DFT results

[r²SCAN+rVV10] BaPbZr2O6 [Cm], F_{O} defect (site 2 of 4), 1 in 24: calculated max. energy gap near E_F = 4.068 eV, calculated highest occupied to lowest unoccupied eigenvalue gap = 0.000 eV
[HSE06] Ba5B4O10F2 [C2/c], Be_{B} defect (site 2 of 2), 1 in 8: calculated max. energy gap near E_F = 3.369 eV, calculated highest occupied to lowest unoccupied eigenvalue gap = 2.916 eV, net spin magnetization integrated over the cell = 1 μB, maximum local spin moment = 0.439 μB
[HSE06] K2HfPoO6 [Fm-3m], neutral Hf-on-K antisite, 30-atom cell: calculated max. energy gap near E_F = 1.642 eV, calculated highest occupied to lowest unoccupied eigenvalue gap = 0.000 eV
[WC] AgAlGeO4 [I-4], Zn_{Al} defect, 1 in 5: calculated max. energy gap near E_F = 1.603 eV, calculated highest occupied to lowest unoccupied eigenvalue gap = 0.000 eV
[HSEsol] cubic pyrochlore calcium pyroniobate: calculated max. energy gap near E_F = 3.076 eV, calculated highest occupied to lowest unoccupied eigenvalue gap = 3.076 eV [expt.: Ca2Nb2O7 (phase not stated): band gap 4.3 eV (powder)]
[PBEsol] Rb2Sb2SSe3 [P1]: calculated max. energy gap near E_F = 1.371 eV, calculated highest occupied to lowest unoccupied eigenvalue gap = 1.371 eV
[MN15] AgFeZr2F11 [C2/m], Sc_{Zr} defect, 1 in 4 (remark: doubtful): calculated max. energy gap near E_F = 2.294 eV
[ωB97X] AgCdAlTe3 [Cm], Co_{Al} defect, 1 in 6 (remark: doubtful: the cells may be in different spin or electronic states, so their differences needn't come from the stated change): calculated max. energy gap near E_F = 3.479 eV